Computed values

## IrIn5 (I4/mcm), neutral B interstitial, 24-atom cell
r2SCAN results
electronic density of states near the Fermi level (within about 0.4 eV): 0.261 states/eV per atom

## YTiGe (No. 139), neutral Ge on the Ti site (Ge$_{Ti}$), calculated in a cell of 30 atoms
r2SCAN results
electronic density of states near the Fermi level (within about 0.4 eV): 0.534 states/eV per atom
spin polarisation near the Fermi level: 8.84 %
total magnetic moment per cell: 17.3 Bohr magnetons
maximum atom-resolved spin moment: 1.196 Bohr magnetons

## Au2Cu2Sn (P4/mbm), neutral Au vacancy, 30-atom cell
HSEsol results
electronic density of states near the Fermi level (within about 0.4 eV): 0.233 states/eV per atom

## Ca$_{2}$Zn$_{3}$Ga$_{4}$Al (No. 115)
HSE06 results
electronic density of states near the Fermi level (within about 0.4 eV): 0.249 states/eV per atom

## ZrPtSi (No. 186), Pt-site Fe (Fe$_{Pt}$), 1-in-12 replacement
PBEsol results
electronic density of states near the Fermi level (within about 0.4 eV): 0.329 states/eV per atom

## WCr$_{4}$Al (No. 216), neutral He interstitial (He$_{i}$), calculated in a cell of 24 atoms
HSE06 results
electronic density of states near the Fermi level (within about 0.4 eV): 0.409 states/eV per atom

## Ti2Ni3 (Cmcm)
r2SCAN results
electronic density of states near the Fermi level (within about 0.4 eV): 0.710 states/eV per atom

## bcc Na, neutral single vacancy (V$_{Na}$), calculated in a cell of 32 atoms
PBEsol results
remark: doubtful
electronic density of states near the Fermi level (within about 0.4 eV): 0.540 states/eV per atom

## RhCu2Zn5 (C2/m), neutral Zn vacancy (next to 4 Rh and 8 Zn), 32-atom cell
PBEsol results
electronic density of states near the Fermi level (within about 0.4 eV): 0.289 states/eV per atom

## Ta5Ga2C3 (R-3m), Li substituting for Ga, 1 in 8
PBEsol results
electronic density of states near the Fermi level (within about 0.4 eV): 0.321 states/eV per atom

## Ti$_{4}$Cu$_{5}$Ag (No. 65)
PBEsol results
electronic density of states near the Fermi level (within about 0.4 eV): 0.889 states/eV per atom
spin polarisation near the Fermi level: 1.16 %
maximum atom-resolved spin moment: 0.310 Bohr magnetons

## Ti$_{2}$Si$_{3}$ (No. 69), Si-site As (As$_{Si}$) (site 1 of 2), 1-in-18 replacement
HSE06 results
electronic density of states near the Fermi level (within about 0.4 eV): 0.259 states/eV per atom

## Ta (Im-3m)
WC results
electronic density of states near the Fermi level (within about 0.4 eV): 1.337 states/eV per atom

## GaAlSb$_{2}$ (No. 21), Sb-site Te (Te$_{Sb}$), 6.25% Te substitution
r2SCAN results
electronic density of states near the Fermi level (within about 0.4 eV): 0.352 states/eV per atom

## Hf$_{3}$ZrN$_{2}$ (No. 12), N-site O (O$_{N}$) (next to 4 Hf and 2 Zr), 1-in-12 replacement
PBEsol results
electronic density of states near the Fermi level (within about 0.4 eV): 0.680 states/eV per atom

## BaPdSi$_{3}$ (No. 107)
HSE12s results
electronic density of states near the Fermi level (within about 0.4 eV): 0.294 states/eV per atom